Simulation summary

Q: What does PET-OMat-S (machine-learned potential) give for LaBaS$_{2}$F (P4/nmm, no. 129) (+0.5% biaxial strain in the (100) plane) (remark: without LO-TO splitting)?
A: The highest zone-center phonon is 351 cm⁻¹.

Task: estimate the GGA-PBEsol result for BePbSb2 (I-42d).
Answer: elastic Debye temperature 204.4 K

Task: estimate the SevenNet-0 (machine-learned potential) result for Al$_{3}$Au$_{2}$IrTi$_{2}$Hf (Amm2, no. 38).
Answer: volume 17 Å³ per atom

Q: What does MACE-MPA-0 (machine-learned potential) give for Pt$_{6}$Ge$_{2}$Si (P$\bar{6}$2m, no. 189)?
A: The volume is 15 Å³ per atom.